With PBEsol on HSE06 geometries, we obtain for the F-Zr pair (F_O–Zr_Si) in alpha-quartz silica (defect charge 0, electron spin 1/2, point symmetry ~C1) (remark: this charge is never the stable one) a net spin on all the F atoms of 0.11 electrons, a net spin on all the O atoms of 0.25 electrons, a net spin on all the Si atoms of 0.19 electrons and a net spin on all the Zr atoms of 0.45 electrons.
Calculations on the As-Li pair (As_N–Li_Ga) in hexagonal gallium nitride (charge +1, spin 1/2, about C1 symmetry, nucleus: N with 1 Li at 1.89 Å and 3 Ga at 1.90 to 1.93 Å, 2.75 Å from the atom with the most spin) with r2SCAN on HSE06 geometries (remark: a lower, rearranged state exists; in a test radical the isotropic part was over 25% off the all-electron value) yield an isotropic ¹⁴N hyperfine coupling a of 27.7 MHz and an axial ¹⁴N hyperfine coupling b (A∥ = a + 2b) of 8.21 MHz.
With DFT (PBEsol), we obtain for the band of the symmetric Ge-Si stretch of Si bonded to two Ge (one mode per cell) at the reacting site after the step SiH2* → Si* + H2(g) (bridging the two atoms of one dimer (Ge and Ge)) on otherwise H-covered Si(001)-2×1, with its top layer of Ge (A_cell = 2.4 nm²) (remark: not checked against measurements; the product may have lower forms; rough, from few k-points) an infrared intensity (per cell, summed over both in-plane directions) of 8.8 km/mol.
Calculations on a Hf atom (bonded to 4 N, and to O and F of the surface) of intact adsorbed Hf(NMe2)4 on fluorinated monoclinic HfO2(001), with 7.6 bridging F per nm² (coverage 0.95 per nm²) with r2SCAN+rVV10 (remark: one of several forms of this termination; the surface is metastable, as it has a lower form) yield a shortest bond length Hf-N of 2.03 Å, a longest bond length Hf-N of 2.33 Å, a bond length Hf-O (to the surface) of 2.16 Å, a bond length Hf-F (to the surface) of 2.40 Å and a height above the adsorbate-free surface's top heavy atom of 1.7 Å.
With DFT (r2SCAN), we obtain for an O vacancy with added 2 H near the interface of amorphous Al2O3 on amorphous SiO2 (0.5 Å into the amorphous SiO2 from interface 1) (remark: one site in one model; one charge is only metastable; includes a wider rearrangement of the stack; the same calculation in HSE06 missed its lab check) a transition level above valence band of amorphous Al2O3 (0/-1) of 4.83 eV.
With DD-PBE0 on HSE06 geometries, we obtain for the Ca-Y pair (Ca_Al–Y_Al) in alpha-alumina (charge 0, spin 1/2, about C1 symmetry, nucleus: Al with 6 O at 1.85 to 1.98 Å, 1.87 Å from the atom with the most spin) (remark: the isotropic part lacks core polarization) an isotropic ²⁷Al hyperfine coupling a of -17.0 MHz and an axial ²⁷Al hyperfine coupling b (A∥ = a + 2b) of 0.87 MHz.
Calculations on the recoil ejection of Mo from the surface of clean Mo(110) surface after addition of 4.8 Cl/nm² (outward normal kick, Mo site with 10 Mo-Mo and 2 Mo-Cl bonds to the surface, 1.82 Å down from the uppermost atom, 0.84 nm² surface cell at 0 K) with r2SCAN molecular dynamics (remark: this method missed its lab check on differences between elements' cohesive energies; it probably has to squeeze past another atom; from the kinematics of one elastic head-on hit from behind, so not a sputtering threshold) yield a minimum He ion energy to give the threshold recoil of 63.3 eV, a minimum Ne ion energy to give the threshold recoil of 16.9 eV, a minimum Ar ion energy to give the threshold recoil of 11.7 eV, a minimum Kr ion energy to give the threshold recoil of 9.77 eV, a minimum Xe ion energy to give the threshold recoil of 9.97 eV and a minimum electron energy to give the threshold recoil of 323 keV.
With rev-vdW-DF2, we obtain for single H atom on the Ru(0001) surface bearing 3.1 MeC(NMe)2 per nm² (1.59 nm² cell, Me-amd: N,N'-dimethylacetamidinate) a net Bader charge on the adsorbate of -0.28 e, a work function change on adsorption of -0.01 eV and a highest harmonic wavenumber of the adsorbate of 1114 cm-1.